Simulation summary

BiGaS3 [Ama2, No. 40] by r2SCAN+rVV10 => net magnetic moment μ 0.00 Bohr magnetons per atom
Ba2Ca2N6Si2Sr [C2/c, No. 15] by r2SCAN => net magnetic moment μ 0.00 Bohr magnetons per atom
NiPd5 [Cmmm] by r2SCAN => net magnetic moment μ 0.46 Bohr magnetons per atom
Cu4SnS4 [Pnma] by r2SCAN => net magnetic moment μ 0.00 Bohr magnetons per atom
GaAlGe2Se2 [R3m] by r2SCAN+rVV10 => net magnetic moment μ 0.00 Bohr magnetons per atom
RbTaTeO6 [P-31c] by HSE06 => net magnetic moment μ 0.00 Bohr magnetons per atom
CuRbS2SeZr [Cmcm, No. 63] by HSE06 => net magnetic moment μ 0.00 Bohr magnetons per atom
molybdenum dinitride [P63/mmc, No. 194] by r2SCAN => net magnetic moment μ 0.00 Bohr magnetons per atom
Au8Co6Nb7Sn7 [Amm2, No. 38] by r2SCAN+rVV10 => net magnetic moment μ 0.00 Bohr magnetons per atom
ClHf5O29YZr10 [P1, No. 1] by r2SCAN => net magnetic moment μ 0.00 Bohr magnetons per atom
Hf6C2N5 [R-3m] by r2SCAN => net magnetic moment μ 0.00 Bohr magnetons per atom
Cu33Y4 [P-3m1, No. 164] by r2SCAN => net magnetic moment μ 0.00 Bohr magnetons per atom
BeCo23O24 [P1, No. 1] by r2SCAN+U (remark: the magnetic order is undecided) => net magnetic moment μ 0.06 Bohr magnetons per atom
SeO2 [Pna21] by r2SCAN+rVV10 => net magnetic moment μ 0.00 Bohr magnetons per atom
Fe4GaAl6 [I4mm] by r2SCAN => net magnetic moment μ 0.00 Bohr magnetons per atom
MgO4RbV [Pnma, No. 62] by r2SCAN => net magnetic moment μ 0.00 Bohr magnetons per atom